First-principles data

formula & symmetry & functional & formation energy from the elements [eV/atom] & observed \\
\hline
hexagonal Na$_5$Co$_3$F$_{12}$ & P$\bar{6}$2m & r²SCAN+U & -2.7 & - \\
κ-Ga2O3 & Pna21 & r²SCAN & -2.1 & Ga2O3 (C2/m): formation enthalpy = -1080 kJ/mol (298 K) \\
rhombohedral AgBiTe$_2$ & R$\bar{3}$m & optB86b-vdW & -0.1 & - \\
CaMn2O4 & P21/c & r²SCAN+U & -2.4 & - \\
monoclinic InSe$_2$ & C2/m & HSE06+D3 & -0.5 & - \\
barite-type KClO$_4$ & - & r²SCAN & -0.7 & formation enthalpy = -432.75 kJ/mol (298 K) \\
trigonal CoAs$_2$O$_6$ & P$\bar{3}$1m & r²SCAN+U & -1.4 & - \\
monoclinic LiYP$_4$O$_{12}$ & C2/c & r²SCAN+rVV10 & -2.7 & - \\
cubic Sc$_3$PbC & Pm$\bar{3}$m & r²SCAN+rVV10 & -0.8 & - \\
hexagonal Mg$_2$TaAlB$_8$ & P6/mmm & r²SCAN & -0.4 & - \\
tetragonal In$_2$PbTe & I$\bar{4}$2d & HSE06+D3 & 0.0 & - \\
orthorhombic Y$_4$O$_4$S$_3$ & Amm2 & HSE06 & -3.0 & - \\
tetragonal Y$_2$Bi & P4/nmm & r²SCAN+rVV10 & -0.8 & - \\
orthorhombic NaEu$_2$S$_3$ & Immm & r²SCAN & -2.1 & - \\
monoclinic Mg$_2$HgSe$_3$ & Cc & r²SCAN+rVV10 & -1.0 & - \\
hexagonal YbZnIn & P6$_3$/mmc & r²SCAN & -0.5 & - \\
cubic Pd$_7$Ag & Fm$\bar{3}$m & r²SCAN & 0.0 & - \\
α-Sr$_2$VO$_4$ & - & r²SCAN & -3.0 & - \\
CdSn3Ta2O9 & Cm & r²SCAN & -2.1 & - \\
hexagonal Ba$_3$InRu$_2$O$_9$ & P6$_3$/mmc & r²SCAN & -2.2 & - \\
melilite-type Er$_2$Be$_2$GeO$_7$ & - & r²SCAN & -3.2 & - \\
rhombohedral Rh$_2$(SO$_4$)$_3$ & R$\bar{3}$ & HSE06 & -1.2 & - \\
BaCdSe2 & Pnma & r²SCAN+rVV10 & -1.6 & - \\
SrFe2OS2 & Pmmn & r²SCAN & -1.5 & - \\